DFT results

Formula, Space group, Case, Method, Remark, Result, experimental value
SrAg2Se2 (strontium silver selenide), "R-3m, No. 166", -, HSE06, -, formation energy -0.9 eV/atom, -
RbMgCl3, Pm-3m, -1% biaxial strain in the (110) plane, PBEsol, -, "energy relative to the unstrained cell 1.228 meV/atom; mean in-plane stress, positive in tension -0.725 GPa", -
Hf2N2S, I4/mmm, -, AK13, -, mean electronic relative permittivity 5.151; long-wavelength refractive index (mean over directions) 2.270, -
intermetallic Nb2CrMo3, "R-3m, No. 166", -, LDA, -, density of states within about 0.4 eV of the Fermi level 1.104 states/eV per atom; energy of mixing from NbCr2 and NbMo2 in the Fd-3m structure 19.91 meV/atom, -
intermetallic Nb2Ta, "C2/m, No. 12", "+1.5% uniaxial strain along [100], other dimensions held", rev-vdW-DF2, -, "density of states within about 0.2 eV of the Fermi level 1.474 states/eV per atom; mean Fermi velocity 4.561 10⁵ m/s; energy relative to the unstrained cell 3.195 meV/atom; uniaxial stress, positive in tension 3.526 GPa", -
NaAlS2 (sodium aluminum sulfide), "C2, No. 5", -, r²SCAN, without LO-TO splitting, highest zone-center phonon 527 cm-1, -
Fr2TlGaCl6, Fm-3m, on the lattice of Fr2TlInCl6, PBEsol, -, calculated smallest direct gap 3.083 eV, -
CdInGaSe2Te2, "C2, No. 5", -, r²SCAN, -, volume 31 Å³/atom, -
chalcopyrite BeGeAs2, -, -, PET-OMAD-S (machine-learned potential), -, volume 20 Å³/atom, -
Zr2CO, "R-3m, No. 166", -0.5% uniaxial strain along [0001], r²SCAN, -, "resistivity times mean free path, ρλ (in the basal plane) 9.598 10⁻¹⁶ Ω m²; resistivity times mean free path, ρλ (along c) 30.03 10⁻¹⁶ Ω m²; energy relative to the unstrained cell 0.258 meV/atom; uniaxial stress, positive in tension -1.320 GPa", -
intermetallic Zn3AgCu2, "P4/mmm, No. 123", -, PET-OMAD-S (machine-learned potential), -, lowest optical phonon at the zone centre (negative if imaginary) 84.52 cm⁻¹, -
cubic Hf3N4, I-43d, "+3% uniaxial strain along [110], other dimensions held", PBEsol, -, "energy relative to the unstrained cell 11.16 meV/atom; uniaxial stress, positive in tension 10.20 GPa", -
intermetallic BaNi3Ag2, "P6/mmm, No. 191", on the lattice of BaPt3Ag2, SCAN, -, density of states within about 0.2 eV of the Fermi level 0.433 states/eV per atom; spin polarisation near the Fermi level -40.38 %; largest spin moment on one atom 0.822 μB, -
ZnScInSSe3, P1, -, HSE06, -, mean distance from Sc to its 4 nearest neighbours 2.550 Å, -
Na2Li2SSe, "P4mm, No. 99", -, WC, -, calculated band gap 2.6 eV, -
CsBr2, C2/m, -, HSE06, -, calculated band gap 3.2 eV, -
L12 Fe3Pt, -, "+3% biaxial strain in the (111) plane, other dimensions held", r2SCAN+SOC, -, magnetic moment 2.4 μB/atom, "unstrained Fe3Pt (Cu3Au type, Pm-3m): saturation moment per atom = 2.24 μB (0 K, ordered state)"
AuCuAsO4, "I-4, No. 82", -, r²SCAN, -, density 7.245 g/cm³; mean distance to the nearest neighbour 1.837 Å; lattice constant a 5.706 Å; lattice constant c 5.624 Å; mean distance from the Au site to its 4 nearest neighbours 2.306 Å, -
ZnPbHg2SeTe3, "Pmm2, No. 25", on the lattice of ZnCdHg2SeTe3, PBEsol, without LO-TO splitting, highest zone-center phonon 202 cm-1, -
SrSnS2 (strontium tin sulfide), "P2_1/m, No. 11", -, HSE06, -, calculated smallest direct gap 0.927 eV, -
GaAl2As2Sb, "P3m1, No. 156", -, r²SCAN, -, electron effective mass 0.07 m_e, -
SrCuGe (strontium copper germanide), "P-6m2, No. 187", -, r²SCAN, -, volume 23 Å³/atom, -
Au2SbAsS4, "P1, No. 1", -2% biaxial strain in the (010) plane, PBEsol, without LO-TO splitting, highest zone-center phonon 404 cm-1, -
intermetallic V3Mn2Pd, "P4/mmm, No. 123", -, HSE06, -, density of states within about 0.4 eV of the Fermi level 0.466 states/eV per atom, -